Simulation summary

Compound, Symmetry, Method, Result
rhombohedral V3Nb2, "R-3m, no. 166", r²SCAN, density 7.380 g/cm³; mean distance to the nearest neighbour 2.670 Å; lattice constant a 4.390 Å; lattice constant c 13.70 Å; mean distance from the Nb site to its 8 nearest neighbours 2.725 Å
orthorhombic BeHg4Se3Te2, "Imm2, no. 44", r²SCAN, density 7.431 g/cm³; mean distance to the nearest neighbour 2.628 Å; lattice constant a 4.286 Å; lattice constant b 4.326 Å; lattice constant c 31.42 Å; mean distance from the Hg site to its 4 nearest neighbours 2.728 Å